formula, symmetry, theory, enthalpy of formation [eV/atom]
As₄BaPd₃, "P6/mmm, No. 191", r2SCAN meta-GGA, -0.5
Pb₃Po₄Sn, "Pm3̄m, No. 221", r2SCAN meta-GGA, -0.3
MgP₄SrZn₄, "P2₁/m, No. 11", r2SCAN meta-GGA, -0.6
InI2F, P63/mmc, r2SCAN+rVV10, -1.1